Computed values

Ce5Nb2O12 (space group C2/m); r2SCAN+U; average Bader volume per Ce atom 18.2 Å³; average Bader volume per Nb atom 9.7 Å³; average Bader volume per O atom 14.8 Å³